tetragonal TaNbRu<sub>4</sub>Co<sub>2</sub> (I4/mmm, tetragonal) / SevenNet-0 (machine-learned potential) / bulk modulus K 249 GPa
orthorhombic Ag<sub>2</sub>SnSTe<sub>2</sub> (Cmc2<sub>1</sub>, orthorhombic) / optPBE-vdW / bulk modulus K 37 GPa
Sc2Ru3Ni (R-3m) / PET-OMat-S (machine-learned potential) / bulk modulus K 178 GPa
tetragonal Mg<sub>2</sub>Zr<sub>2</sub>Zn (I4/mmm, tetragonal) / GGA-PBEsol / bulk modulus K 71 GPa
BaLa2SnO6 (R3) / MACE-MPA-0 (machine-learned potential) / bulk modulus K 96 GPa
tetragonal Mn<sub>2</sub>NiAl<sub>3</sub> (P4/mmm, tetragonal) / GGA-PBEsol / bulk modulus K 151 GPa
orthorhombic Ga<sub>3</sub>AlSb<sub>2</sub>As<sub>2</sub> (Fmm2, orthorhombic) / PET-OMat-S (machine-learned potential) / bulk modulus K 52 GPa
tetragonal MgBeGe<sub>2</sub>As<sub>4</sub> (I-4, tetragonal) / GGA-PBEsol / bulk modulus K 65 GPa
orthorhombic Pd<sub>2</sub>Ni<sub>4</sub>AgAuSn<sub>4</sub> (Immm, orthorhombic) / MACE-MPA-0 (machine-learned potential) / bulk modulus K 96 GPa
monoclinic GaAl<sub>3</sub>Sb<sub>3</sub>As (Pm, monoclinic) / r²SCAN / bulk modulus K 59 GPa
monoclinic ZrSiN<sub>2</sub>O (Cc, monoclinic) / r²SCAN / bulk modulus K 131 GPa
monoclinic Ba<sub>5</sub>Sr<sub>3</sub>Au<sub>4</sub> (Cm, monoclinic) / SevenNet-l3i5 (machine-learned potential) / bulk modulus K 10 GPa